DFT results

r2SCAN meta-GGA run on Ca4RhPd3 (P4/mmm) finished: average volume of calcium atoms by Bader partitioning = 13.2 Å³, average volume of rhodium atoms by Bader partitioning = 29.3 Å³, average volume of palladium atoms by Bader partitioning = 28.5 Å³